Calculated properties

According to r²SCAN, O3W (P4/nmm, tetragonal) has an elastic constant C44 of 62.13 GPa, a Voigt-Reuss-Hill Poisson ratio ν_VRH of 0.262, a vL (polycrystal) of 6.721 km/s, a polycrystalline shear wave velocity of 3.815 km/s and a θD^el of 523.9 K. Experiment gives O3W (phase not stated) a Debye temperature of 380 K (1 to 55 K, calorimetric, heat capacity). At the LDA level, the (001) Sn2YZn2 surface (Cmcm, orthorhombic) (film 4.3 angstroms in thickness) (remark: doubtful: it includes the strain energy of another functional's geometry) shows a surface energy σ of 1.18 J m-2.